Simulation summary

SrCuO2, (100) film, about 9 Å thick, with Ni for the outermost Cu / HSE06 hybrid DFT (remark: doubtful: the cells may be in different spin or electronic states, so their differences needn't come from the stated change) / vacuum work function 2.98 eV
tetragonal Zn4CdSSe4 (100) surface (I-4m2, tetragonal), 4.0 Å thick / DFT (PBEsol) / calculated Eg 2.10 eV
orthorhombic Zn2HgPbTe4 (Pmm2, orthorhombic), neutral Hg(Pb), 32-atom supercell, referenced to the pure elements / DFT (PBEsol) / ΔEf -0.24 eV
cubic InCu6O8 (Fm-3m, cubic), Pb(In), sublattice concentration 1/4 / r2SCAN meta-GGA / unit-cell parameter a 9.154 Å / mean dopant–neighbour distance over the 8 closest atoms 2.291 Å / relative change in volume per atom 0.781 %
hexagonal In9Rh2Ba (P6/mmm, hexagonal), Ge(In) (10-fold site), sublattice concentration 1/18 / r2SCAN meta-GGA / DOS within ~0.4 eV of EF 0.303 states/eV per atom
tetragonal UPAs (P4/nmm, tetragonal) / DFT (PBEsol) / V/N 18.9 Å^3/atom
cubic GaPtSi (F-43m, cubic), Pb(Si), sublattice concentration 1/8 / r2SCAN meta-GGA / DOS within ~0.4 eV of EF 0.298 states/eV per atom
MAX-phase GaMo2C, Au(Mo), sublattice concentration 1/16 / HSE12 / DOS within ~0.4 eV of EF 0.339 states/eV per atom
trigonal Al3InAs3Sb (11-20) surface (P3m1, trigonal), 4.2 Å thick / GAM / calculated Eg 1.88 eV
tetragonal Rh9WSc2 (P4/mmm, tetragonal) / HSE06 hybrid DFT / DOS within ~0.4 eV of EF 0.563 states/eV per atom
trigonal Pd2Co4Fe2Mn (P3m1, trigonal) / WC / DOS within ~0.4 eV of EF 1.087 states/eV per atom / near-EF spin polarization -50.76 % / maximum spin magnetic moment on a single atom 2.953 μ_B
monoclinic LiCsGeF6 (C2, monoclinic) / DD-r2SCANH / median energy of optical transitions 20.60 eV
tetragonal GaZn2LiO4 (I-42m, tetragonal), Cu(Zn), sublattice concentration 1/8 / DFT (PBEsol) / total spin magnetic moment of the cell 1 μ_B / maximum spin magnetic moment on a single atom 0.575 μ_B
Ba2WO5 (Pnma), Mo substituting for W, 1 in 4 / r2SCAN+D3(BJ)-ATM / ΔE_sub 1.06 eV
orthorhombic PtNbTa4 (Amm2, orthorhombic) / MACE-MPA-0 (machine-learned potential) / heat of formation -0.25 eV/atom
Al2Te3 (I41md), neutral Te vacancy (2-fold site), 40-atom cell / r2SCAN meta-GGA / calculated max. energy gap near EF 1.531 eV / calculated energy separation between the highest filled and lowest empty states 1.531 eV [experimental value: undoped Al2Te3 (phase not stated): band gap = 2.4 eV]